Simulation summary

rev-vdW-DF2 gives SiH4 adsorbed on bare Ta(110) (coverage 0.81 per nm², reacted: split into SiH (on Ta) and 3 × H (on Ta), 3 Si-H bonds opened) a shortest bond length between an Si atom of the adsorbate and an Ta atom of the surface of 2.54 Å.